orthorhombic TiSi$_2$ (titanium disilicide) in No. 63, interstitial iodine (I$_{\mathrm{i}}$), I pushes one Si aside and takes its lattice position, HI/H$_2$ atmosphere at 1 bar of each gas, barring compound formation
functional: PBEsol on rescaled r²SCAN geometries
remark: not checked against measurements; the lowest interstitial has a host atom off its site, which may take a high barrier to reach; the small cell strains the interstitial, raising its energy
log10 of the solubility in I atoms per host atom (100 °C): -119.5
log10 of the solubility in I atoms per host atom (400 °C): -68.7
log10 of the solubility in I atoms per host atom (800 °C): -45.1